Calculated properties

1. diamond (C), S–S defect pair (S_C–S_C), lowest formation energy configuration for each q: DFT-HSE06 change in formation energy at a hydrostatic volume change of -1.5% (charge 0) 682 meV, change in formation energy at a hydrostatic volume change of +1.5% (charge 0) -667 meV, change in formation energy at -2% biaxial strain in the (001) plane in the most favourable orientation (charge 0) 1531 meV, change in formation energy at +2% biaxial strain in the (001) plane in the most favourable orientation (charge 0) -1596 meV, change in formation energy at -1% strain under uniaxial stress along [110] in the most favourable orientation (charge 0) 240 meV, change in formation energy at +1% strain under uniaxial stress along [110] in the most favourable orientation (charge 0) -552 meV
2. monoclinic Ga₂O₃, Nb on the Ga site (Nb_Ga), charge +1, spin 1/2, on the Ga site with 6 O at a mean 2.00 Å, about Cs symmetry, nucleus: Ga with 4 O at 1.82 to 1.85 Å, 3.35 Å from the atom with the most spin, mean of 2 alike: DFT-HSE06 (remark: the isotropic part lacks core polarization) isotropic ⁶⁹Ga hyperfine coupling a 66.0 MHz, axial ⁶⁹Ga hyperfine coupling b (A∥ = a + 2b) 2.38 MHz
3. HfO₂(1̄11) (monoclinic, fluorinated, F coverage 18.3 nm⁻²), N atom (bonded to 3 H, and to Hf of the surface; donating an H bond to F) of intact adsorbed NH3, θ = 0.76 nm⁻²: r²SCAN ΔSCF on r²SCAN+rVV10 geometries (remark: not checked against measurements; the surface is metastable, as it has a lower form; a bond of the surface opens) core-level N 1s binding-energy shift (relative to N bonded to 3 H in gaseous NH3) 1.36 eV, initial-state part of the N 1s shift (relative to N bonded to 3 H in gaseous NH3) 3.18 eV, final-state (screening) part of the N 1s shift (relative to N bonded to 3 H in gaseous NH3) -1.82 eV
4. hydrogen interstitial (H_i) in low-density amorphous InGaZnO₄, density 5.53 g/cc, 168-atom cell, configuration 1: HISS + transition-state theory with r²SCAN prefactors (remark: a learned potential made the glass; the activation energy is too high, to judge by measurements) log10 of the diffusivity's Arrhenius prefactor in cm²/s (charge +1, 100 to 400 °C) -0.9